First-principles data

formula  symmetry  functional  result
La6SbS5  #12  r²SCAN+rVV10  imaginary part of the interband dielectric function at 0.5 eV 53; imaginary part of the interband dielectric function at 0.75 eV 15; imaginary part of the interband dielectric function at 1 eV 6.4; imaginary part of the interband dielectric function at 1.25 eV 3.3; imaginary part of the interband dielectric function at 1.5 eV 2.1; imaginary part of the interband dielectric function at 2 eV 1.7
CrMoNb6  #139  r²SCAN  imaginary part of the interband dielectric function at 0.5 eV 135; imaginary part of the interband dielectric function at 0.75 eV 53; imaginary part of the interband dielectric function at 1 eV 33; imaginary part of the interband dielectric function at 1.25 eV 28; imaginary part of the interband dielectric function at 1.5 eV 25; imaginary part of the interband dielectric function at 2 eV 25
Sn2Zr3ScC2  #156  r²SCAN  imaginary part of the interband dielectric function at 3 eV 12; imaginary part of the interband dielectric function at 5 eV 10
YSc2Zr2  P4/mbm  r²SCAN  imaginary part of the interband dielectric function at 0.5 eV 38; imaginary part of the interband dielectric function at 0.75 eV 36; imaginary part of the interband dielectric function at 1 eV 32; imaginary part of the interband dielectric function at 1.25 eV 30; imaginary part of the interband dielectric function at 1.5 eV 26; imaginary part of the interband dielectric function at 2 eV 24
In5ZnBa6  #65  r²SCAN  imaginary part of the interband dielectric function at 0.5 eV 44; imaginary part of the interband dielectric function at 0.75 eV 27; imaginary part of the interband dielectric function at 1 eV 23; imaginary part of the interband dielectric function at 1.25 eV 18; imaginary part of the interband dielectric function at 1.5 eV 21; imaginary part of the interband dielectric function at 2 eV 16
IrNiTi2  #69  r²SCAN  imaginary part of the interband dielectric function at 0.5 eV 52; imaginary part of the interband dielectric function at 0.75 eV 33; imaginary part of the interband dielectric function at 1 eV 33; imaginary part of the interband dielectric function at 1.25 eV 28; imaginary part of the interband dielectric function at 1.5 eV 23; imaginary part of the interband dielectric function at 2 eV 16
tin  #141  r²SCAN  imaginary part of the interband dielectric function at 0.5 eV 100; imaginary part of the interband dielectric function at 0.75 eV 53; imaginary part of the interband dielectric function at 1 eV 67; imaginary part of the interband dielectric function at 1.25 eV 56; imaginary part of the interband dielectric function at 1.5 eV 31; imaginary part of the interband dielectric function at 2 eV 19
In2BaAs  #99  r²SCAN+rVV10  imaginary part of the interband dielectric function at 3 eV 16; imaginary part of the interband dielectric function at 5 eV 5.3
Ga5Mo2  #127  r²SCAN  imaginary part of the interband dielectric function at 0.5 eV 51; imaginary part of the interband dielectric function at 0.75 eV 43; imaginary part of the interband dielectric function at 1 eV 37; imaginary part of the interband dielectric function at 1.25 eV 31; imaginary part of the interband dielectric function at 1.5 eV 28; imaginary part of the interband dielectric function at 2 eV 20
CaEuPd4Tl2  P-6m2  r²SCAN  imaginary part of the interband dielectric function at 0.5 eV 106; imaginary part of the interband dielectric function at 0.75 eV 56; imaginary part of the interband dielectric function at 1 eV 29; imaginary part of the interband dielectric function at 1.25 eV 16; imaginary part of the interband dielectric function at 1.5 eV 11; imaginary part of the interband dielectric function at 2 eV 9.4
Cu3IrSr  #63  r²SCAN  imaginary part of the interband dielectric function at 0.5 eV 51; imaginary part of the interband dielectric function at 0.75 eV 36; imaginary part of the interband dielectric function at 1 eV 39; imaginary part of the interband dielectric function at 1.25 eV 28; imaginary part of the interband dielectric function at 1.5 eV 21; imaginary part of the interband dielectric function at 2 eV 17
Ti5O2  #15  r²SCAN  imaginary part of the interband dielectric function at 3 eV 16; imaginary part of the interband dielectric function at 5 eV 8.1